Simulation summary

Q: What does GGA-PBE give for ScNbSn4 (#22) (remark: doubtful: it includes the strain energy of another functional's geometry)?
A: The formation energy is -0.2 eV per atom.

Task: estimate the DFT-LDA result for Cs2Al2Br3Cl3 (#42).
Answer: formation energy -1.7 eV per atom

Task: estimate the r2SCAN meta-GGA result for WSiC2 (#115).
Answer: formation energy 0.4 eV per atom

Q: What does MACE-MPA-0 (machine-learned potential) give for GeSi2S6 (#21)?
A: The formation energy is -0.3 eV per atom.

Task: estimate the GGA-PBEsol result for KMgBi (#129).
Answer: formation energy -0.5 eV per atom

Task: estimate the GGA-PBEsol result for Ti10Ge5Si (#38).
Answer: formation energy -0.8 eV per atom

Q: What does GGA-PBE give for Pb2InNbO6 (#38) (remark: doubtful: it includes the strain energy of another functional's geometry)?
A: The formation energy is -1.7 eV per atom.

Q: What does WC give for ScInAlN3 (#12) (remark: doubtful: it includes the strain energy of another functional's geometry)?
A: The formation energy is -1.1 eV per atom.

Task: estimate the r2SCAN meta-GGA result for ThB2C (#166).
Answer: formation energy -0.6 eV per atom

Q: What does vdW-DF-cx give for Sn2Si4C3Ge3 (#156) (remark: doubtful: it includes the strain energy of another functional's geometry)?
A: The formation energy is 0.1 eV per atom.

Q: What does GGA-PBEsol give for Y5InN6 (#12)?
A: The formation energy is -1.5 eV per atom.

Q: What does SevenNet-0 (machine-learned potential) give for SnZn2CdO4 (#6)?
A: The formation energy is -1.2 eV per atom.

Q: What does DFT-LDA give for Pb2SeTe (#6) (remark: doubtful: it includes the strain energy of another functional's geometry)?
A: The formation energy is -0.4 eV per atom.

Task: estimate the GGA-PBEsol result for RuNi3GeSi3 (#146).
Answer: formation energy -0.5 eV per atom

Task: estimate the MACE-MPA-0 (machine-learned potential) result for ZrHfSi2 (#6).
Answer: formation energy -0.9 eV per atom

Q: What does GGA-PBE give for Sn3MgO4 (Amm2) (remark: doubtful: it includes the strain energy of another functional's geometry)?
A: The formation energy is -1.6 eV per atom.

Task: estimate the PBE+U result for CaNi2Cr2O8 (P1).
Answer: formation energy -1.8 eV per atom

Q: What does r2SCAN meta-GGA give for Pb8Se7Te (#12)?
A: The formation energy is -0.7 eV per atom.

Task: estimate the r2SCAN meta-GGA result for Pb3S2Se (#139).
Answer: formation energy -0.7 eV per atom

Q: What does GGA-PBE give for BeZr2Co5C2 (#127)?
A: The formation energy is -0.2 eV per atom.

Task: estimate the GGA-PBE result for Sc5Ni4Si2P4 (Immm).
Answer: formation energy -1.0 eV per atom

Q: What does GGA-PBEsol give for CdZn3S4 (#156)?
A: The formation energy is -0.8 eV per atom.

Q: What does DFT-LDA give for AlB3N4 (#187)?
A: The formation energy is -0.9 eV per atom.

Task: estimate the GGA-PBE result for YVCoCu (#38).
Answer: formation energy 0.1 eV per atom